Calculated properties

## AlB5N3Sb3 [Amm2]
rev-vdW-DF2 results
ΔEf: 0.24 eV per atom

## Zr2GeC MAX phase [P63/mmc, #194]
MACE-MPA-0 (machine-learned potential) results
Hill-averaged shear modulus GH: 85.66 GPa
polycrystalline Young's modulus (Hill): 216.4 GPa
second-order elastic constant C11: 262.9 GPa
second-order elastic constant C12: 99.14 GPa
second-order elastic constant C13: 100.7 GPa
second-order elastic constant C33: 244.8 GPa